First-principles data

compound & case & method & high-frequency relative permittivity \\
\hline
sillenite-type Bi₁₂GeO₂₀ & on the r2SCAN structure & r2SCAN with independent particles and r2SCAN's gap & 5.84 \\